Computed values

r2SCAN+rVV10 predicts that a single Cu adatom on one layer of pseudomorphic Pd on Ru(0001) (remark: this method missed its lab check on metal adatoms; the added element's arrangement is assumed) has an energy of adsorption from the free atom (negative for stable adsorption) of -3.133 eV.
RPBE gives a single Ni adatom on a pseudomorphic Ni monolayer on Cu(100) (remark: the same calculation in r2SCAN+rVV10 missed its lab check on metal adatoms; the added element's arrangement is assumed) an energy of adsorption from the free atom (negative for stable adsorption) of -3.790 eV.
RPBE predicts that an isolated Ti adatom on Mo(100) (remark: the same calculation in r2SCAN+rVV10 missed its lab check on metal adatoms) has an energy of adsorption from the free atom (negative for stable adsorption) of -5.305 eV.